First-principles data

We ran ωB97M-V//ωB97X-D3(BJ) on the gas-phase dissociative electron attachment e⁻ + SiCl2(NEtMe) → SiCl2⁻ + NEtMe (remark: not checked against measurements) and found that its thermochemical threshold energy at 0 K is 1.02 eV.

We ran GGA-PBEsol on layer-ordered wurtzite AlN with B on 8.33% of cation sites, all in every second (0001) cation layer (no applied stress or strain, Al44B4N48 cell, mono-domain) (remark: not checked against measurements) and found that its elastic constant C11 is 392 GPa, its elastic constant C12 is 140 GPa, its elastic constant C13 is 112 GPa, its elastic constant C33 is 370 GPa and its elastic constant C44 is 117 GPa.